* Mo3Si in Pm-3n, Ge migration by the interstitial mechanism: DFT (r2SCAN) net Bader charge of the Ge atom in the transition state -0.89 e, μ(Ge) at the transition state 0 μ_B, transition-state relaxation volume 24.2 Å3, d$_{min}$(Ge-Si) at the TS 2.11 Å, d$_{min}$(Ge-Mo) at the TS 2.26 Å
* RuTi in Pm$\bar{3}$m, Ge on the Ti site (GeTi): DFT (r2SCAN) Ge Bader charge -0.02 e, atomic magnetic moment of germanium 0 μ_B, relaxation volume ΔV$_{rel}$ -2.3 Å3, minimum Ge-Ru distance 2.66 Å, minimum Ge-Ti distance 3.03 Å
* RhAl in Pm$\bar{3}$m, Ge diffusing by the vacancy mechanism, on Al's site, paired with a vacancy of Al: DFT (r2SCAN) Bader charge of Ge in the lowest-energy configuration 0.38 e, local magnetic moment on Ge in the most stable configuration 0 μ_B, relaxation volume Ω$_{rel}$ of the lowest-energy state -5.2 Å3, nearest germanium-rhodium separation in the lowest-energy state 2.52 Å, nearest germanium-aluminum separation in the lowest-energy state 3.01 Å